Calculations on an O vacancy with added N near the interface of orthorhombic Hf0.5Zr0.5O2(100) on amorphous SiO2 (orthorhombic Hf0.5Zr0.5O2 side, distance to interface 1 = 0.7 Å) with HISS (remark: one site in one model; shallow levels aren't counted; includes a wider rearrangement of the stack; its depth differs with its charge) yield a lowest-energy charge state with the Fermi level at the valence-band maximum of orthorhombic Hf0.5Zr0.5O2 of 4 e and a thermodynamically stable charge state at EF = E_CBM of orthorhombic Hf0.5Zr0.5O2 of -1 e.